Calculated properties

When MgCdTe2 (R3m) is calculated with r2SCAN+rVV10, the direction-averaged coefficient of linear thermal expansion (CLTE) at 300 K is 4.9 ppm/K, the mean coefficient of linear thermal expansion from 300 to 1000 K is 5.3 ppm/K, the coefficient of thermal expansion at 300 K in the full quasiharmonic approximation is 5.0 ppm/K, the Gruneisen constant at 300 K is 0.50, the thermal pressure slope α_V·K_T at 300 K is 0.58 MPa/K and the zero-point volume expansion is 0.35 % of volume.

We ran r2SCAN+rVV10 on CuAlCl4 (Pna21) and found that its root mean square displacement (RMSD) of Cu along the crystallographic a axis at 298 K is 0.191 angstrom, its b-axis RMS displacement of Cu at 298 K is 0.197 angstrom, its root mean square atomic displacement (Cu, ∥ c, 298 K) is 0.177 angstrom, its root mean square displacement (RMSD) of Al along the crystallographic a axis at 298 K is 0.138 angstrom, its b-axis RMS displacement of Al at 298 K is 0.149 angstrom and its root mean square atomic displacement (Al, ∥ c, 298 K) is 0.132 angstrom.